First-principles data

HSE predicts that Ga4GeSb2Te in I-42m has a calculated minimum vertical gap between the valence and conduction bands of 0.83 eV and a calculated band gap with SOC of 0.60 eV.